First-principles data

Calculations on one molecule of Cl$_2$ on a suspended monolayer h-BN membrane lacking one nitrogen atom and the three atoms bonded to it (all 6 pore-rim atoms replaced by oxygen) (at the transition state for passing through) with HSE06-D3(BJ) on r2SCAN+rVV10 geometries yield a calculated zone-center energy gap in a periodic sheet of 68 atoms of 4.22 eV.